Calculations on an H atom (of a hydroxyl; nearest O at 0.971 and 2.05 Å; its O has Ga at 1.91 Å (which has 5 O), Ga at 1.91 Å (6 O)) at interstitial H (charge +1; as a hydroxyl; nearest metals Ga at 2.3 Å, Ga at 2.4 Å, Ga at 2.7 Å, Ga at 2.9 Å and Ga at 3.1 Å) in a-GaZnO (Ga:Zn = 5:1) with HSE06 on r2SCAN geometries (remark: such values missed their lab check, which had only other elements; a learned potential made the glass) yield a NQCC C_Q for ²H of 0.274 MHz and an electric field gradient asymmetry parameter of 0.10.
With HSE06, we obtain for a defect pair of C substituting for O and Ca substituting for Hf in monoclinic HfO2 (P21/c) (charge -1, spin 1/2, on the O site with 3 Hf at a mean 2.08 Å, about C1 symmetry, nucleus: O with 3 Hf at 2.04 to 2.14 Å, 2.72 Å from the atom with the most spin) a ¹⁷O A-tensor eigenvalue of smallest magnitude of -5.32 MHz, an intermediate-magnitude principal value of the ¹⁷O hyperfine tensor of -5.69 MHz, a ¹⁷O principal hyperfine coupling constant (largest in magnitude) of -17.9 MHz and a core contribution to the ¹⁷O Fermi contact term of 3.17 MHz.
Calculations on O on P's site next to a vacancy of Ga in zinc-blende GaP (F-43m) (charge -1, spin 1/2, about C1 symmetry, nucleus: P with 4 Ga at 2.36 to 2.41 Å, 3.97 Å from the atom with the most spin) with DD-PBE0 on HSE06 geometries yield a local spin population from Voronoi analysis of 0.040 electrons.
Calculations on the etch step SOCl2(g) → Cl (on 1 Ga) + SOCl (on 1 Ga and 1 N) (SOCl2 breaking its S-Cl bond) on clean GaN(10-10) surface (0.99 nm² slab model) with rev-vdW-DF2//r2SCAN+rVV10 (remark: not checked against measurements) yield an adsorption energy of the pre-reaction complex (negative if exothermic) of -0.70 eV.